Computed values

tetragonal TaVCo (P4/nbm) / r²SCAN / density of states within about 0.4 eV of the Fermi level: 1.021 states/eV per atom
MgTiIrGa (F-43m) / MACE-MPA-0+D3(BJ) (machine-learned potential) / formation energy: -0.6 eV/atom
rhombohedral Sr<sub>3</sub>CaIrO<sub>6</sub> (R-3c), F<sub>O</sub>, 1 in every 24 substituted / r²SCAN+D3(BJ)-ATM / net spin moment of the cell: 3 μB / largest spin moment on one atom: 0.507 μB
L12 Fe3Ga (Pm-3m) / r²SCAN / magnetic moment: 1.8 μB/atom
monoclinic Sr<sub>8</sub>TeSe<sub>3</sub>H<sub>8</sub> (C2/m) / SCAN / theoretical band gap: 2.4 eV
tetragonal Ti<sub>2</sub>NbCu<sub>12</sub> (I4/m) / PET-OMat-S (machine-learned potential) / formation energy: 0.0 eV/atom
monoclinic CsTi<sub>5</sub>Se<sub>8</sub> (C2/m), Bi<sub>Se</sub> (site 3 of 4), 1 in every 16 substituted / HSE06 / density of states within about 0.4 eV of the Fermi level: 0.296 states/eV per atom
monoclinic Y<sub>6</sub>SiS<sub>5</sub> (C2/m), Bi<sub>Y</sub> (site 1 of 2), 1 in every 18 substituted / PBEsol / density of states within about 0.4 eV of the Fermi level: 0.356 states/eV per atom
monoclinic AgAs<sub>2</sub> (P2<sub>1</sub>/c) / LDA (remark: doubtful: it includes the strain energy of another functional's geometry) / formation energy: 0.1 eV/atom
hexagonal copper germanide (Cu<sub>3</sub>Ge) (P6<sub>3</sub>/mmc), (10-11) slab, film 12.2 angstroms in thickness / HSE12s / theoretical band gap: 0.0 eV
monoclinic La<sub>6</sub>SbBi<sub>2</sub>As<sub>3</sub> (C2) / PBEsol / volume: 31 Å³/atom
HfTaSi (P4/mbm) / AM05 / density of states within about 0.4 eV of the Fermi level: 0.504 states/eV per atom